Compound & Symmetry & System & Theory & Surface energy γ [J/m2] \\
\hline
tavorite V(PO$_4$)F (11$\bar{1}$) surface & - & half a plane of O termination above P, half a plane of O and 2 O & r2SCAN+U & 0.8 \\
Pb6Se5 & C2/m & (131) surface, ending in Pb over Pb4Se5 & r2SCAN+rVV10 & 0.3 \\
V2Te2O9 & Fdd2 & (110) surface, ending in O over O, O, Te, VO, TeO, VO3 and 2 O & DFT (r2SCAN) & 0.4 \\
NaNdSe$_2$ (0001) surface & R$\bar{3}$m & half a plane of Na termination above Se & r2SCAN+rVV10 & 0.6 \\
Mg$_2$RuH$_6$ (111) surface & Fm$\bar{3}$m & MgH$_3$ termination above Ru & DFT (r2SCAN) & 0.5 \\
BaSr2V2O8 & R-3m & (01-15) surface, ending in 3 O over O & DFT (r2SCAN) & 0.7 \\
Sc$_2$Te$_3$ (001) surface & Fddd & ScTe$_2$ termination above Sc$_2$Te$_2$ & r2SCAN+rVV10 & 0.5 \\
CeTeCl (100) surface & Pnma & Te termination above Cl & r2SCAN+rVV10 & 0.8 \\
MgP$_2$O$_6$ (110) surface & C2/c & O termination above P & DFT (r2SCAN) & 0.7 \\
KNH$_2$ (111) surface & P2$_1$/m & H termination above N & r2SCAN+rVV10 & 0.2 \\
Yb$_2$Cr$_2$C$_3$ (001) surface & C2/m & Yb termination above C & DFT (r2SCAN) & 1.2 \\
dyscrasite (Ag$_3$Sb) & Pmm2 & (010) facet, half a plane of AgSb termination above 2 Ag & DFT (r2SCAN) & 0.6 \\
Sr2LaPtO6 & P21/c & (010) surface, ending in O over O and Sr & DFT (r2SCAN) & 1.1 \\
calcite-type ScBO$_3$ (01$\bar{1}$2) surface & - & half a plane of O termination above half a plane of BO, half a plane of O and Sc & DFT (r2SCAN) & 1.1 \\
LaF$_3$ (010) surface & Pmmn & half a plane of F termination above LaF & DFT (r2SCAN) & 0.9 \\
GeF$_2$ (120) surface & Pnma & F termination above Ge & r2SCAN+rVV10 & 0.3 \\